Calculated properties

La1 Pb1 Sn2 (space group P4/mmm) by revPBE (remark: doubtful: it includes the strain energy of another functional's geometry) => ΔE$_{mix}$ vs. Pm$\bar{3}$m LaSn$_3$ and Pm$\bar{3}$m LaPb$_3$ 7.060 meV/atom